Calculated properties

bare tungsten(110), reaction Al(iBu)3 → Al(iBu)2* + iBu* (Al(iBu)3 = triisobutylaluminium) at a full inhibitor layer of (dimethylamino)trimethylsilane (bound by SiMe3(NMe2) → SiC5H14N* + ½ H2; 2.0 per nm²), less one molecule per cell,, 1.48 nm² surface unit cell, gas-phase pressure of 10 Pa
functional: transition-state theory on optB88-vdW//r2SCAN+rVV10
remark: not checked against measurements; from a constrained structure, not a true saddle; with estimated vibrations
Arrhenius activation energy of the reaction from the adsorbed state at 250 °C: 0.12 eV
log10 of the forward rate constant from the adsorbed state (s⁻¹) at 250 °C: 11.9
log10 of the rate constant of the reverse reaction in s⁻¹ at 250 °C: 11.6
log10(r_fwd / s⁻¹) per site at 250 °C, reverse reaction neglected: 4.2

bare ruthenium(0001), reaction C8H17S* + H2O → OctSH + OH* at a full inhibitor layer of 1-octanethiol (bound by OctSH → C8H17S* + ½ H2; 5.7 per nm²), 1.57 nm² surface unit cell, gas-phase pressure of 10 Pa
functional: transition-state theory on r2SCAN+rVV10
remark: this method missed its lab check on layers' densities and losses
Arrhenius activation energy of the reaction from the adsorbed state at 250 °C: 1.87 eV
log10(ν / s⁻¹) of the reaction out of the adsorbed state at 250 °C: 12.2
log10 of the forward rate constant from the adsorbed state (s⁻¹) at 250 °C: -5.8
log10 of the rate constant of the reverse reaction in s⁻¹ at 250 °C: 12.5
Arrhenius activation energy of the gaseous product's desorption step, 250 °C: 1.10 eV
log10(ν_des / s⁻¹) of the gaseous product at 250 °C: 20.2

bare Cu(110), reaction MoCl5 → MoCl4* + Cl* at a full inhibitor layer of butanethiol (bound by BuSH → C4H9S* + ½ H2; 5.6 per nm²), less one molecule per cell,, 1.08 nm² cell, gas at 10 Pa
functional: transition-state theory on r2SCAN+rVV10
remark: not checked against measurements; from a constrained structure, not a true saddle; the adsorbed precursor is ionized, so this holds only at about one per cell; the inhibitors move aside, over an unknown barrier; the top may be a constrained point on the way into the layer; with estimated vibrations
Arrhenius activation energy of the reaction from the adsorbed state at 400 °C: 0.21 eV
log10(ν / s⁻¹) of the reaction out of the adsorbed state at 400 °C: 12.2
log10 of the forward rate constant from the adsorbed state (s⁻¹) at 400 °C: 10.6

a-Al2O3 with a surface OH coverage of 7.2 per nm², reaction O-H* + MoO2(acac)2 → O-MoO2(acac)* + Hacac (MoO2(acac)2 = bis(acetylacetonato)dioxomolybdenum) at a full inhibitor layer of acetic acid (bound by AcOH + OH* → C2H3O2* + H2O; 5.4 per nm²), less one molecule per cell,, 1.11 nm² surface unit cell, gas-phase pressure of 10 Pa
functional: transition-state theory on r2SCAN+rVV10
remark: not checked against measurements; one patch of a glass that a learned potential made; the inhibitors move aside, over an unknown barrier; the reference layer relaxed to a lower form; the slab has a lower form; with estimated vibrations
Arrhenius activation energy of the reaction from the adsorbed state at 250 °C: 2.49 eV
log10(ν / s⁻¹) of the reaction out of the adsorbed state at 250 °C: 10.1
log10 of the forward rate constant from the adsorbed state (s⁻¹) at 250 °C: -13.9
log10 of the rate constant of the reverse reaction in s⁻¹ at 250 °C: 8.8
log10 of the reactive sticking coefficient at 250 °C: -21.9

pristine TiN(100), reaction MoO2Cl2 → MoO2Cl* + Cl* at a full inhibitor layer of 1,3-diisopropylimidazol-2-ylidene (bound by IiPr → C9H15N2* + ½ H2; 1.7 per nm²), 1.78 nm² surface unit cell, gas-phase pressure of 10 Pa
functional: transition-state theory on rev-vdW-DF2//r2SCAN+rVV10
remark: not checked against measurements; from a constrained structure, not a true saddle; its electronic state is in doubt; with estimated vibrations
Arrhenius activation energy of the reaction from the adsorbed state at 400 °C: 0.77 eV
log10 of the forward rate constant from the adsorbed state (s⁻¹) at 400 °C: 7.5
log10 of the rate constant of the reverse reaction in s⁻¹ at 400 °C: 10.3
log10(r_fwd / s⁻¹) per site at 400 °C, reverse reaction neglected: 4.2

bare cubic TaN(100), distorted, reaction EtOH → OEt* + H* (by O-H scission, with the H going to the surface's N; EtOH = ethanol), 1.54 nm² cell, gas at 10 Pa
functional: transition-state theory on optB88-vdW//r2SCAN+rVV10
remark: r2SCAN+rVV10 missed its lab check on sticking probabilities; a structure isn't fully relaxed; its electronic state is in doubt; the ideal slab's distortion is peculiar to this cell
Arrhenius activation energy of the reaction from the adsorbed state at 250 °C: 0.17 eV
log10 of the forward rate constant from the adsorbed state (s⁻¹) at 250 °C: 11.1
log10 of the rate constant of the reverse reaction in s⁻¹ at 250 °C: 5.5
log10(r_fwd / s⁻¹) per site at 250 °C, reverse reaction neglected: 4.5

bare TiC(100), reaction Ru(tmm)(CO)3 → Ru(tmm)(CO)2* + CO* (Ru(tmm)(CO)3 = tricarbonyl(trimethylenemethane)ruthenium) at a full inhibitor layer of butanethiol (bound by BuSH → C4H9S* + H*; 2.5 per nm²), 1.21 nm² cell, gas at 10 Pa
functional: transition-state theory on optB88-vdW//r2SCAN+rVV10
remark: not checked against measurements; an unconfirmed saddle; with estimated vibrations
Arrhenius activation energy of the reaction from the adsorbed state at 250 °C: 0.73 eV
log10 of the forward rate constant from the adsorbed state (s⁻¹) at 250 °C: 3.7
log10 of the rate constant of the reverse reaction in s⁻¹ at 250 °C: 6.8
log10(r_fwd / s⁻¹) per site at 250 °C, reverse reaction neglected: -3.1

hydroxylated monoclinic HfO2(-111), with 2.3 terminal OH and 2.3 bridging OH per nm², reaction O-H* + Ru(EtCp)2 → O-Ru(EtCp)* + EtCpH (Ru(EtCp)2 = bis(ethylcyclopentadienyl)ruthenium) at a full inhibitor layer of (dimethylamino)trimethylsilane (bound by SiMe3(NMe2) + H* → SiC3H9* + C2H7N; 3.1 per nm²), less one molecule per cell,, 1.31 nm² cell, gas at 10 Pa
functional: transition-state theory on r2SCAN+rVV10
remark: not checked against measurements; the reference layer relaxed to a lower form; with estimated vibrations
Arrhenius activation energy of the reaction from the adsorbed state at 250 °C: 2.12 eV
log10(ν / s⁻¹) of the reaction out of the adsorbed state at 250 °C: 13.2
log10 of the forward rate constant from the adsorbed state (s⁻¹) at 250 °C: -7.3
log10 of the reactive sticking coefficient at 250 °C: -21.5

Si(100)-(2×1):OH,H (one pair per dimer, OH confined to one side of the dimer row), reaction O-H* + Ru(tmm)(CO)3 → O-Ru(CO)3(tmm·H)* (Ru(tmm)(CO)3 = tricarbonyl(trimethylenemethane)ruthenium), 1.18 nm² surface unit cell, gas-phase pressure of 10 Pa
functional: transition-state theory on rev-vdW-DF2//r2SCAN+rVV10
remark: this method missed its lab check on sticking probabilities
Arrhenius activation energy of the reaction from the adsorbed state at 250 °C: 0.92 eV
log10 of the forward rate constant from the adsorbed state (s⁻¹) at 250 °C: 3.3
log10 of the rate constant of the reverse reaction in s⁻¹ at 250 °C: 4.3
log10(r_fwd / s⁻¹) per site at 250 °C, reverse reaction neglected: -6.0

OH-terminated a-MoO3 (4.1 OH/nm²) as a model for molybdenum native oxide, reaction O-H* + MoO2Cl2 → O-MoO2Cl* + HCl at a full inhibitor layer of pyridine (bound by pyridine → C5H4N* + H*; 2.0 per nm²), 1.46 nm² surface unit cell, gas-phase pressure of 10 Pa
functional: transition-state theory on r2SCAN+rVV10
remark: not checked against measurements; a structure isn't fully relaxed; from a constrained structure, not a true saddle; its electronic state is in doubt; one patch of a glass that a learned potential made; with estimated vibrations
Arrhenius activation energy of the reaction from the adsorbed state at 400 °C: 0.94 eV
log10(ν / s⁻¹) of the reaction out of the adsorbed state at 400 °C: 12.7
log10 of the forward rate constant from the adsorbed state (s⁻¹) at 400 °C: 5.7

a-SiO2 with a surface OH coverage of 4.1 per nm², reaction AlH3(NMe3) → AlH3* + NMe3 (AlH3(NMe3) = trihydrido(trimethylamine)aluminium) at a full inhibitor layer of (dimethylamino)trimethylsilane (bound by SiMe3(NMe2) + H* → SiC3H9* + C2H7N; 2.8 per nm²), 1.45 nm² surface unit cell, gas-phase pressure of 10 Pa
functional: transition-state theory on ωB97M-V//r2SCAN+rVV10
remark: not checked against measurements; from a constrained structure, not a true saddle; one patch of a glass that a learned potential made; the products lie above the transition state; the slab has a lower form; with estimated vibrations
Arrhenius activation energy of the reaction from the adsorbed state at 250 °C: 0.48 eV
log10 of the forward rate constant from the adsorbed state (s⁻¹) at 250 °C: 8.1
log10 of the reactive sticking coefficient at 250 °C: -5.7

bare rhodium(111), reaction Ru(EtCp)2 → C14H17Ru* + H* (by C-H scission; Ru(EtCp)2 = bis(ethylcyclopentadienyl)ruthenium) at a full inhibitor layer of (dimethylamino)trimethylsilane (bound by SiMe3(NMe2) → SiC5H14N* + ½ H2; 2.0 per nm²), less one molecule per cell,, 0.99 nm² surface unit cell, gas-phase pressure of 10 Pa
functional: transition-state theory on r2SCAN+rVV10
remark: not checked against measurements; crowded by its periodic images; r2SCAN+rVV10's magnetism here may be an artefact; with estimated vibrations
Arrhenius activation energy of the reaction from the adsorbed state at 250 °C: 0.49 eV
log10(ν / s⁻¹) of the reaction out of the adsorbed state at 250 °C: 13.0
log10 of the forward rate constant from the adsorbed state (s⁻¹) at 250 °C: 8.3